DFT-PBEsol predicts that Ag2K10O4PdPt [I4/mmm] has an atomic volume of 28.6 Å³ per atom.
DFT-PBEsol gives silver tetrabromomercurate [I-42m] a ΔEf of -0.47 eV atom⁻¹.
DFT-PBEsol gives Ca4FeMnNiC5 [Cm] an average nearest-neighbor distance around Ni (CN = 2) of 1.800 angstrom and an average nearest-neighbor distance around Mn (CN = 2) of 1.896 angstrom.
HISS predicts that As_S (site 3 of 5) in a sheet of Hf2S5Te3Zr2 (substituted fraction x = 1/15) has a mean density of states in a window of roughly ±0.4 eV centred on EF of 0.073 states/eV per atom.
DFT-HSE06 predicts that a (001) slab of sodium hexafluoroscandate [P21/c] (12.2 Å thick layer) has a surface energy of 0.41 J/m2.
r2SCAN+D3(BJ) gives a sheet of FeRhSe2 [P-4m2] (2 layers) a cleaving energy of 0.51 J/m2.
DFT-r2SCAN gives a (100) slab of Rh2YZn2 [P4/mbm] (18.0 Å thick layer) a mean nearest-neighbour distance of 2.588 angstrom, an extent of the slab's atomic coordinates along the surface normal of 16.55 angstrom and a shortest interatomic distance of 2.413 angstrom.
DFT-r2SCAN gives CrFrK2O4 [I-42m] (remark: doubtful) a computed band gap Eg of 0.21 eV.
rVV10 gives Pt3S8Sn [P-3m1] a mh* (harmonic average over directions) of 0.550 mₑ, a G_VRH of 30.69 GPa, an E_Hill of 75.99 GPa, an elastic stiffness c11 of 170.8 GPa, an elastic stiffness c12 of 47.67 GPa and an elastic stiffness c13 of 27.41 GPa.
DFT-PBEsol gives Ag2Al6Co6Cu [Fmmm] an atomic volume of 12.7 Å³ per atom.
DFT (LDA) predicts that r-Al2Ti has a mean density of states in a window of roughly ±0.4 eV centred on EF of 0.454 states/eV per atom.
r2SCAN+D3(BJ) gives Ga_i⁰ in Ga7InS3Se5 [P3m1] (48-atom cell, μi = μi(pure element)) a formation energy E_f of 2.19 eV.
DFT-r2SCAN predicts that Sb_S in Pt2SSe5Ti [P3m1] (substituted fraction x = 1/4) has a mean density of states in a window of roughly ±0.4 eV centred on EF of 0.290 states/eV per atom.
DFT-r2SCAN predicts that CsF6HgLi [P312] has a ΔEf of -1.91 eV atom⁻¹.
rVV10 gives Sb_Ti in ordered Hf0.8Ti0.2S2 [P-3m1] (substituted fraction x = 1/4) an energy of substitution of 3.40 eV.
optB88-vdW predicts that Sn_As in chalcopyrite zinc germanium arsenide (substituted fraction x = 1/16) has a computed E_gap (HOMO-LUMO) of 0.000 eV.
TPSS gives a (11-20) slab of As2Be2LiNa [P-3m1] (5.7 Å thick layer) an electron affinity χ of 3.28 eV.
DFT-r2SCAN predicts that a neutral Ru vacancy in RuNiCu2Al4 [Amm2] (32-atom cell) has an average nearest-neighbor outward relaxation at the defect site of -0.029 angstrom and a largest displacement magnitude among host-lattice atoms of 0.111 angstrom.
DFT-r2SCAN gives NiPt3W [C2/c] a lattice constant a of 4.703 angstrom, a b-axis lattice constant of 13.81 angstrom, a lattice parameter c of 4.688 angstrom, a crystallographic density Dx of 19.13 g/cc, a mean nearest-neighbour distance of 2.686 angstrom and a lattice angle β of the conventional cell of 109.2 deg.
GW (G₀W₀@r2SCAN) predicts that Pb4S3Se2Sn [Imm2] has a computed widest gap in the density of states around EF of 0.362 eV and a computed E_gap (HOMO-LUMO) of 0.362 eV.
HISS gives HgS3SeZn3 [R3m] a computed min. direct gap of 2.195 eV.
PET-OMAD-S (machine-learned potential) predicts that Cu2SiTe3 [Cc] has an atomic volume of 25.6 Å³ per atom.
HISS predicts that Ag_Mg⁰ in AgAuCuMg3Y3 [P3] (supercell of 27 atoms) has a mean density of states in a window of roughly ±0.4 eV centred on EF of 0.633 states/eV per atom.
DFT-r2SCAN gives a film, in (10-10) orientation, of In5NiY3 (~13 Å thick, indexed on the ordered crystal's axes, outermost In replaced by Tl) a mean density of states in a window of roughly ±0.2 eV centred on EF of 0.481 states/eV per atom.
DFT-HSE06 predicts that Ca substituting for Mg (site 2 of 2) in MgSe [Pmmn] (1 in 24) has a lattice constant a of 4.245 angstrom, a b-axis lattice constant of 13.07 angstrom, a lattice parameter c of 6.216 angstrom, an average nearest-neighbor distance at the 4-coordinate dopant site of 2.808 angstrom and a relative change in mean atomic volume of 1.156 %.
sX-LDA predicts that TiSi2C3 [P3m1] (remark: doubtful) has an electron effective mass m* of 0.77 mₑ.
DFT-r2SCAN gives CoCu3Ni2Rh [P21/m] a mean density of states in a window of roughly ±0.4 eV centred on EF of 0.791 states/eV per atom, a spin polarization near the Fermi level of -53.70 %, a largest single-site spin moment (m_max) of 2.008 μ_B and a Co2Ni2Cu3–Rh2Ni2Cu3 mixing energy (R-3m endmembers as reference) of 0.145 meV/atom.
DFT-r2SCAN gives Te_At (site 2 of 3) in ordered K0.8Na0.2At [R-3m] (substituted fraction x = 1/15) a computed widest gap in the density of states around EF of 2.355 eV and a computed E_gap (HOMO-LUMO) of 0.576 eV.
MACE-MPA-0 (machine-learned potential) gives Va_Mg⁰ in Cd3MgSTe3 [R3m] (32-atom cell, μi = μi(pure element)) a formation energy E_f of 2.47 eV.
N12 predicts that Va_Y⁰ (site 3 of 3) in Cu4PdY5 [P4/mmm] (supercell of 40 atoms) has a mean density of states in a window of roughly ±0.4 eV centred on EF of 0.744 states/eV per atom.
DFT-r2SCAN gives the (11-20) surface of Cd3ZnS3Te [R3m] (4.1 Å film) a computed min. direct gap of 1.127 eV.
r2SCAN+D3(BJ)-ATM predicts that Ta_W⁰ in Mo2TaW [P4/mmm] (32-atom cell, μi = μi(pure element)) has a formation energy E_f of -0.35 eV.